Computed values

We ran DFT (r2SCAN) on As1 Ba1 Cu1 [No. 194] and found that its modulus of rigidity (G) is 38 GPa and its elastic modulus (E) is 93 GPa.